When scandium carbodiimide [C2/m] is calculated with r2SCAN+rVV10, the net spin moment is 0.00 Bohr magnetons per atom.
We ran r2SCAN+rVV10 on ClLa<sub>2</sub>P [R-3m] and found that its formation enthalpy is -2.01 eV atom⁻¹.